With DFT-PBEsol, we obtain for rhombohedral SrAsH (space group R3m) (ε_biax = -1.5% in the (0001) plane) an average electron effective mass of 0.33 mₑ.
Calculations on tetragonal Ta2CoIrSi2 (space group P-4m2) with mBJ (remark: doubtful) yield an average electron effective mass of 0.26 mₑ.
Calculations on orthorhombic Cs2Ca2H2Cl3F (space group Cmcm) with DFT-r2SCAN yield an average electron effective mass of 0.60 mₑ.
Calculations on chalcopyrite cadmium silicon diarsenide (+2% [001] uniaxial strain) with DFT-HSE06 yield an average electron effective mass of 0.08 mₑ.
With DFT-r2SCAN, we obtain for Sr4Ti3O10 (space group I4/mmm) (at 6 GPa) an average electron effective mass of 0.64 mₑ.
Calculations on monoclinic Ga6AlInAs7Sb (space group Cm) with DFT-r2SCAN yield an average electron effective mass of 0.06 mₑ.
With WC, we obtain for tetragonal SrTe3 (space group P-421m) an average electron effective mass of 0.33 mₑ.
With DFT-PBEsol, we obtain for rhombohedral GaAl4P2As3 (space group R3m) (applied [11-20]–[0001] shear of +5.4%) an average electron effective mass of 0.34 mₑ.
Calculations on C6H6N4O2 (space group P-1) (+1.5% biaxial strain in the (001) plane) with HISS (remark: doubtful) yield an average electron effective mass of 3.13 mₑ.
Calculations on monoclinic C2H3AgClN (space group P21/m) (under an applied pressure of 0.5 GPa) with rVV10 yield an average electron effective mass of 1.64 mₑ.
Calculations on monoclinic ordered Mg0.5Cd0.5Cl (space group C2/m) with vdW-DF-C09 (remark: doubtful: the gap is so narrow that the bands may be inverted) yield an average electron effective mass of 0.18 mₑ.
With DFT-HSE06, we obtain for In6AlSb7 (space group R3) an average electron effective mass of 0.03 mₑ.